With r2SCAN+rVV10, we obtain for TmSmK$_2$Te$_4$ (P2/m) an electron mass (along b) of 0.41 m_e, an electron mass (along a) of 0.47 m_e and an electron mass (normal to the ab plane) of 0.80 m_e.
Calculations on CoMgKH$_6$ (P312) with DFT-r2SCAN yield an electron mass (in the ab plane) of 1.8 m_e and an electron mass (along c) of 1.0 m_e.
With r2SCAN+U, we obtain for V$_2$O$_3$F (Cmcm) an electron mass (along c) of 1.7 m_e, an electron mass (along a) of 1.8 m_e and an electron mass (along b) of 2.1 m_e.
With DFT-r2SCAN, we obtain for WLi$_2$SiN$_4$ (I-4) an electron mass (in the ab plane) of 1.1 m_e and an electron mass (along c) of 0.73 m_e.
With DFT-r2SCAN, we obtain for Cs2(NH3)H2 (Cm) an electron mass (along b) of 0.90 m_e, an electron mass (at 25° from [101]) of 1.1 m_e and an electron mass (at 3° from [10−1]) of 1.8 m_e.
With r2SCAN+rVV10, we obtain for C$_{20}$H$_{36}$N$_4$O$_4$P$_2$S$_4$ (P-1) an electron mass (along [110]) of 0.64 m_e and an electron mass (at 4° from [1−10]) of 2.1 m_e.
With DFT-r2SCAN, we obtain for monoclinic wolframite-type copper(II) tungstate (P2/c) an electron mass (at 23° from the normal to the bc plane) of 1.4 m_e and an electron mass (at 23° from c) of 7.0 m_e.
Calculations on GaSbTe$_3$ (P2$_1$/m) with r2SCAN+rVV10 yield an electron mass (along b) of 0.25 m_e, an electron mass (at 7° from a) of 0.73 m_e and an electron mass (at 7° from the normal to the ab plane) of 0.88 m_e.
Calculations on C3N3Cl3 (C2/c) with r2SCAN+rVV10 yield an electron mass (along b) of 1.7 m_e, an electron mass (at 8° from c) of 3.0 m_e and an electron mass (at 8° from the normal to the bc plane) of 12 m_e.
With r2SCAN+rVV10, we obtain for InBiSeS$_2$ (P2$_1$/m) an electron mass (along b) of 0.19 m_e, an electron mass (normal to the bc plane) of 0.50 m_e and an electron mass (along c) of 0.54 m_e.
With r2SCAN+rVV10, we obtain for KBN2H6 (P21) an electron mass (at 14° from [101]) of 0.69 m_e, an electron mass (at 13° from [10−1]) of 1.9 m_e and an electron mass (along b) of 2.3 m_e.
With r2SCAN+rVV10, we obtain for C$_{10}$H$_{10}$N$_2$O$_8$S$_2$Zn (P-1) an electron mass (at 2° from b) of 3.3 m_e, an electron mass (at 11° from c) of 28 m_e and an electron mass (normal to the bc plane) of 36 m_e.
Calculations on Pb2Bi2Se5 (P-3m1) with r2SCAN+rVV10 yield an electron mass (in the ab plane) of 0.15 m_e and an electron mass (along c) of 1.0 m_e.
Calculations on C$_{14}$H$_{10}$N$_2$O$_5$Zn (P2/c) with r2SCAN+rVV10 yield an electron mass (along b) of 1.5 m_e and an electron mass (along c) of 3.5 m_e.
Calculations on orthorhombic sodium manganese dioxide with r2SCAN+U yield an electron mass (along a) of 0.71 m_e, an electron mass (along c) of 3.4 m_e and an electron mass (along b) of 6.9 m_e.
Calculations on C17H11Cl2N3Zn (P-1) with r2SCAN+rVV10 yield an electron mass (along [01−1]) of 0.76 m_e and an electron mass (at 17° from [110]) of 38 m_e.